C11H17NO2 in #4 by r2SCAN+rVV10 => C46 -1.3 GPa
KEuGeS4 in #4 by r2SCAN+rVV10 => C44 9.8 GPa, C55 14.2 GPa, C66 15.7 GPa, C15 -8.5 GPa, C25 -2.2 GPa, C35 1.3 GPa
Fe3Ni13 in #187 by r2SCAN => C11 363 GPa, C12 150 GPa, C13 118 GPa, C33 402 GPa, C44 83.2 GPa
Sc2MgNi2 in #127 by r2SCAN => C11 110 GPa, C12 88.6 GPa, C13 75.3 GPa, C33 114 GPa, C44 37.1 GPa, C66 35.5 GPa